Task: estimate the r2SCAN+rVV10 result for RbNi2Te3 (space group P-3m1).
Answer: n(Te 5p) per atom summed over filled states 4.5 and occupied Te 5p band centre relative to the VBM -3.18 eV

Q: What does r2SCAN meta-GGA give for KC3O5N4H (space group P-1)?
A: The valence-band hole effective mass at an angle of 19° to c is 32 m0.

Task: estimate the r2SCAN+U result for elpasolite K2NaCrF6.
Answer: pressure derivative of the band gap 23.1 meV/GPa, calculated band-gap deformation potential dE_g/d ln V -1.20 eV, calculated dE_g^dir/d ln V -1.20 eV, fractional change in magnetic moment per fractional change in volume 0.03 and bulk modulus −V(∂P/∂V) 52.1 GPa

Q: What does r2SCAN meta-GGA give for Pd2P (space group Fm-3m)?
A: The Re ε_r at 633 nm wavelength is -6.2 and the optical dielectric constant (imaginary part, 633 nm) is 6.8.